Computed values

Task: estimate the r2SCAN result for Hf2Ni3Al (space group P63/mmc).
Answer: plasma frequency ω_p 3.21 eV, Fermi-surface rms average of v_F 2.62 ×10⁵ m/s, λ × ρ_0 13.8 ×10⁻¹⁶ Ω m², smallest intraband plasma frequency 3.12 eV, maximum plasma energy ħω_p 3.39 eV and product of resistivity and electron mean free path along the most favourable axis 13.8 ×10⁻¹⁶ Ω m²

Q: What does r2SCAN give for Sc2RhCu (space group Fm-3m)?
A: The plasma frequency ω_p is 5.59 eV, the Fermi-surface rms average of v_F is 5.73 ×10⁵ m/s and the λ × ρ_0 is 9.27 ×10⁻¹⁶ Ω m².

Q: What does r2SCAN give for LiRhSn4 (space group I4/mcm)?
A: The plasma frequency ω_p is 3.26 eV, the Fermi-surface rms average of v_F is 6.57 ×10⁵ m/s, the λ × ρ_0 is 33.9 ×10⁻¹⁶ Ω m², the smallest intraband plasma frequency is 2.26 eV, the maximum plasma energy ħω_p is 4.64 eV and the product of resistivity and electron mean free path along the most favourable axis is 19.0 ×10⁻¹⁶ Ω m².

Q: What does r2SCAN give for Zr6PTe2 (space group P-62m)?
A: The plasma frequency ω_p is 1.96 eV, the Fermi-surface rms average of v_F is 1.74 ×10⁵ m/s, the λ × ρ_0 is 24.5 ×10⁻¹⁶ Ω m², the smallest intraband plasma frequency is 1.72 eV, the maximum plasma energy ħω_p is 2.37 eV and the product of resistivity and electron mean free path along the most favourable axis is 16.9 ×10⁻¹⁶ Ω m².

Q: What does r2SCAN give for BaMg9Al3 (space group C2/m)?
A: The plasma frequency ω_p is 4.37 eV, the Fermi-surface rms average of v_F is 7.31 ×10⁵ m/s, the λ × ρ_0 is 20.1 ×10⁻¹⁶ Ω m², the smallest intraband plasma frequency is 3.55 eV, the maximum plasma energy ħω_p is 5.46 eV and the product of resistivity and electron mean free path along the most favourable axis is 14.4 ×10⁻¹⁶ Ω m².

Task: estimate the r2SCAN result for HfMn6Co6 (space group Immm).
Answer: plasma frequency ω_p 3.86 eV, Fermi-surface rms average of v_F 3.44 ×10⁵ m/s, λ × ρ_0 14.8 ×10⁻¹⁶ Ω m², smallest intraband plasma frequency 3.44 eV, maximum plasma energy ħω_p 4.23 eV and product of resistivity and electron mean free path along the most favourable axis 12.5 ×10⁻¹⁶ Ω m²

Task: estimate the r2SCAN result for Pt5Zn2Ga (space group Pbam).
Answer: plasma frequency ω_p 3.82 eV, Fermi-surface rms average of v_F 4.46 ×10⁵ m/s, λ × ρ_0 17.1 ×10⁻¹⁶ Ω m², smallest intraband plasma frequency 3.44 eV, maximum plasma energy ħω_p 4.26 eV and product of resistivity and electron mean free path along the most favourable axis 15.0 ×10⁻¹⁶ Ω m²

Q: What does r2SCAN give for Ba2Rh6SnAs (space group R-3)?
A: The plasma frequency ω_p is 2.49 eV, the Fermi-surface rms average of v_F is 2.30 ×10⁵ m/s, the λ × ρ_0 is 19.3 ×10⁻¹⁶ Ω m², the smallest intraband plasma frequency is 1.72 eV, the maximum plasma energy ħω_p is 2.80 eV and the product of resistivity and electron mean free path along the most favourable axis is 15.7 ×10⁻¹⁶ Ω m².

Q: What does r2SCAN give for Pt5Zn6 (space group Immm)?
A: The plasma frequency ω_p is 5.47 eV, the Fermi-surface rms average of v_F is 8.98 ×10⁵ m/s, the λ × ρ_0 is 15.8 ×10⁻¹⁶ Ω m², the smallest intraband plasma frequency is 4.19 eV, the maximum plasma energy ħω_p is 6.35 eV and the product of resistivity and electron mean free path along the most favourable axis is 11.7 ×10⁻¹⁶ Ω m².

Q: What does r2SCAN+rVV10 give for LaFeP (space group P4/nmm)?
A: The plasma frequency ω_p is 1.38 eV, the Fermi-surface rms average of v_F is 2.45 ×10⁵ m/s, the λ × ρ_0 is 72.0 ×10⁻¹⁶ Ω m², the smallest intraband plasma frequency is 1.26 eV, the maximum plasma energy ħω_p is 1.60 eV and the product of resistivity and electron mean free path along the most favourable axis is 67.7 ×10⁻¹⁶ Ω m².

Q: What does r2SCAN give for HfTi2AgN (space group P4/mmm)?
A: The plasma frequency ω_p is 2.64 eV, the Fermi-surface rms average of v_F is 3.19 ×10⁵ m/s, the λ × ρ_0 is 24.7 ×10⁻¹⁶ Ω m², the smallest intraband plasma frequency is 2.16 eV, the maximum plasma energy ħω_p is 2.85 eV and the product of resistivity and electron mean free path along the most favourable axis is 20.8 ×10⁻¹⁶ Ω m².

Task: estimate the r2SCAN result for Y3Ir2Ge3 (space group Cmcm).
Answer: plasma frequency ω_p 3.00 eV, Fermi-surface rms average of v_F 4.37 ×10⁵ m/s, λ × ρ_0 25.7 ×10⁻¹⁶ Ω m², smallest intraband plasma frequency 2.35 eV, maximum plasma energy ħω_p 3.97 eV and product of resistivity and electron mean free path along the most favourable axis 16.8 ×10⁻¹⁶ Ω m²

Q: What does r2SCAN give for Y2Ni5Ge3 (space group Cmc21)?
A: The plasma frequency ω_p is 2.65 eV, the Fermi-surface rms average of v_F is 2.43 ×10⁵ m/s, the λ × ρ_0 is 19.1 ×10⁻¹⁶ Ω m², the smallest intraband plasma frequency is 2.17 eV, the maximum plasma energy ħω_p is 3.32 eV and the product of resistivity and electron mean free path along the most favourable axis is 12.3 ×10⁻¹⁶ Ω m².

Task: estimate the r2SCAN result for BaRh2GaSn (space group I4mm).
Answer: plasma frequency ω_p 3.54 eV, Fermi-surface rms average of v_F 5.38 ×10⁵ m/s, λ × ρ_0 22.4 ×10⁻¹⁶ Ω m², smallest intraband plasma frequency 2.84 eV, maximum plasma energy ħω_p 4.65 eV and product of resistivity and electron mean free path along the most favourable axis 13.5 ×10⁻¹⁶ Ω m²

Q: What does r2SCAN give for TaNbNi4Ir2 (space group Amm2)?
A: The plasma frequency ω_p is 2.18 eV, the Fermi-surface rms average of v_F is 2.74 ×10⁵ m/s, the λ × ρ_0 is 34.7 ×10⁻¹⁶ Ω m², the smallest intraband plasma frequency is 1.59 eV, the maximum plasma energy ħω_p is 2.51 eV and the product of resistivity and electron mean free path along the most favourable axis is 27.7 ×10⁻¹⁶ Ω m².

Task: estimate the r2SCAN+rVV10 result for FrPd2Cl8 (space group P2/m).
Answer: plasma frequency ω_p 2.57 eV, Fermi-surface rms average of v_F 8.49 ×10⁵ m/s, λ × ρ_0 62.9 ×10⁻¹⁶ Ω m², smallest intraband plasma frequency 0.10 eV, maximum plasma energy ħω_p 4.45 eV and product of resistivity and electron mean free path along the most favourable axis 21.0 ×10⁻¹⁶ Ω m²

Q: What does r2SCAN give for La2Pd6Si3 (space group P-62m)?
A: The plasma frequency ω_p is 3.17 eV, the Fermi-surface rms average of v_F is 3.40 ×10⁵ m/s, the λ × ρ_0 is 20.6 ×10⁻¹⁶ Ω m², the smallest intraband plasma frequency is 3.11 eV, the maximum plasma energy ħω_p is 3.29 eV and the product of resistivity and electron mean free path along the most favourable axis is 16.7 ×10⁻¹⁶ Ω m².

Q: What does r2SCAN give for Y3AuC2 (space group P63/mmc)?
A: The plasma frequency ω_p is 0.63 eV, the Fermi-surface rms average of v_F is 2.17 ×10⁵ m/s, the λ × ρ_0 is 306 ×10⁻¹⁶ Ω m², the smallest intraband plasma frequency is 0.37 eV, the maximum plasma energy ħω_p is 0.73 eV and the product of resistivity and electron mean free path along the most favourable axis is 235 ×10⁻¹⁶ Ω m².

Task: estimate the r2SCAN result for Ti4RhGa3 (space group P4/mmm).
Answer: plasma frequency ω_p 3.64 eV, Fermi-surface rms average of v_F 3.14 ×10⁵ m/s, λ × ρ_0 12.3 ×10⁻¹⁶ Ω m², smallest intraband plasma frequency 3.33 eV, maximum plasma energy ħω_p 3.78 eV and product of resistivity and electron mean free path along the most favourable axis 11.1 ×10⁻¹⁶ Ω m²

Task: estimate the r2SCAN result for TaFe2Pd (space group P4/mmm).
Answer: plasma frequency ω_p 4.07 eV, Fermi-surface rms average of v_F 4.37 ×10⁵ m/s, λ × ρ_0 14.1 ×10⁻¹⁶ Ω m², smallest intraband plasma frequency 4.06 eV, maximum plasma energy ħω_p 4.09 eV and product of resistivity and electron mean free path along the most favourable axis 12.9 ×10⁻¹⁶ Ω m²

Q: What does r2SCAN give for Y2In3Ga2 (space group Cmmm)?
A: The plasma frequency ω_p is 4.60 eV, the Fermi-surface rms average of v_F is 6.14 ×10⁵ m/s, the λ × ρ_0 is 16.4 ×10⁻¹⁶ Ω m², the smallest intraband plasma frequency is 3.44 eV, the maximum plasma energy ħω_p is 5.72 eV and the product of resistivity and electron mean free path along the most favourable axis is 11.7 ×10⁻¹⁶ Ω m².

Q: What does r2SCAN give for WMo2 (space group Cmcm)?
A: The plasma frequency ω_p is 7.55 eV, the Fermi-surface rms average of v_F is 8.37 ×10⁵ m/s, the λ × ρ_0 is 7.66 ×10⁻¹⁶ Ω m², the smallest intraband plasma frequency is 7.46 eV, the maximum plasma energy ħω_p is 7.69 eV and the product of resistivity and electron mean free path along the most favourable axis is 7.30 ×10⁻¹⁶ Ω m².

Q: What does r2SCAN give for Ca3Pt2Ag (space group Cmmm)?
A: The plasma frequency ω_p is 4.83 eV, the Fermi-surface rms average of v_F is 8.52 ×10⁵ m/s, the λ × ρ_0 is 18.8 ×10⁻¹⁶ Ω m², the smallest intraband plasma frequency is 4.52 eV, the maximum plasma energy ħω_p is 5.05 eV and the product of resistivity and electron mean free path along the most favourable axis is 16.5 ×10⁻¹⁶ Ω m².

Task: estimate the r2SCAN+rVV10 result for Sm8CrTe13Cl (space group Cmc21).
Answer: plasma frequency ω_p 0.42 eV, Fermi-surface rms average of v_F 2.06 ×10⁵ m/s, λ × ρ_0 680 ×10⁻¹⁶ Ω m², smallest intraband plasma frequency 0.37 eV, maximum plasma energy ħω_p 0.50 eV and product of resistivity and electron mean free path along the most favourable axis 584 ×10⁻¹⁶ Ω m²

Task: estimate the r2SCAN result for Ir3Cu (space group R-3m).
Answer: plasma frequency ω_p 7.61 eV, Fermi-surface rms average of v_F 6.66 ×10⁵ m/s, λ × ρ_0 5.95 ×10⁻¹⁶ Ω m², smallest intraband plasma frequency 6.13 eV, maximum plasma energy ħω_p 8.25 eV and product of resistivity and electron mean free path along the most favourable axis 5.09 ×10⁻¹⁶ Ω m²

Q: What does r2SCAN give for Sr6Zn2In (space group Immm)?
A: The plasma frequency ω_p is 1.95 eV, the Fermi-surface rms average of v_F is 3.04 ×10⁵ m/s, the λ × ρ_0 is 42.6 ×10⁻¹⁶ Ω m², the smallest intraband plasma frequency is 1.81 eV, the maximum plasma energy ħω_p is 2.04 eV and the product of resistivity and electron mean free path along the most favourable axis is 39.5 ×10⁻¹⁶ Ω m².

Q: What does r2SCAN give for Y2SnGe (space group P21/m)?
A: The plasma frequency ω_p is 3.52 eV, the Fermi-surface rms average of v_F is 5.20 ×10⁵ m/s, the λ × ρ_0 is 21.3 ×10⁻¹⁶ Ω m², the smallest intraband plasma frequency is 1.77 eV, the maximum plasma energy ħω_p is 5.26 eV and the product of resistivity and electron mean free path along the most favourable axis is 9.41 ×10⁻¹⁶ Ω m².

Q: What does r2SCAN give for La4CuN2 (space group Cmcm)?
A: The plasma frequency ω_p is 2.25 eV, the Fermi-surface rms average of v_F is 2.71 ×10⁵ m/s, the λ × ρ_0 is 28.1 ×10⁻¹⁶ Ω m², the smallest intraband plasma frequency is 2.00 eV, the maximum plasma energy ħω_p is 2.39 eV and the product of resistivity and electron mean free path along the most favourable axis is 24.0 ×10⁻¹⁶ Ω m².

Task: estimate the r2SCAN result for Sc4C2ON (space group I-4m2).
Answer: plasma frequency ω_p 3.63 eV, Fermi-surface rms average of v_F 4.08 ×10⁵ m/s, λ × ρ_0 16.2 ×10⁻¹⁶ Ω m², smallest intraband plasma frequency 2.98 eV, maximum plasma energy ħω_p 3.92 eV and product of resistivity and electron mean free path along the most favourable axis 14.7 ×10⁻¹⁶ Ω m²

Q: What does r2SCAN+rVV10 give for BiCuIn4Se8 (space group R3m)?
A: The plasma frequency ω_p is 0.29 eV and the Fermi-surface rms average of v_F is 1.99 ×10⁵ m/s.

Q: What does r2SCAN give for Sc2Au4ZnAl (space group R-3m)?
A: The plasma frequency ω_p is 5.37 eV, the Fermi-surface rms average of v_F is 6.50 ×10⁵ m/s, the λ × ρ_0 is 12.1 ×10⁻¹⁶ Ω m², the smallest intraband plasma frequency is 5.30 eV, the maximum plasma energy ħω_p is 5.50 eV and the product of resistivity and electron mean free path along the most favourable axis is 11.8 ×10⁻¹⁶ Ω m².

Q: What does r2SCAN give for LiSmGe2 (space group Pnma)?
A: The plasma frequency ω_p is 2.75 eV, the Fermi-surface rms average of v_F is 4.26 ×10⁵ m/s, the λ × ρ_0 is 29.4 ×10⁻¹⁶ Ω m², the smallest intraband plasma frequency is 2.11 eV, the maximum plasma energy ħω_p is 3.71 eV and the product of resistivity and electron mean free path along the most favourable axis is 17.7 ×10⁻¹⁶ Ω m².